We ran PBEsol on HSE06 geometries on the (H$_\text{i}$ + Ti$_\text{Hf}$) complex in HfO$_{2}$ (Pca2$_{1}$) (charge -3, spin 1, about C1 symmetry, nucleus: Hf with 7 O at 2.05 to 2.22 Å, 3.46 Å from the atom with the most spin) (remark: hardly checked against measurements for such a metal; the electron may be partly the host's own; the isotropic part lacks core polarization) and found that its ¹⁷⁷Hf Fermi contact hyperfine interaction is 7.00 MHz and its ¹⁷⁷Hf dipolar HFC A$_{dip}$ (A∥ = A$_{iso}$ + 2A_dip) is -0.24 MHz.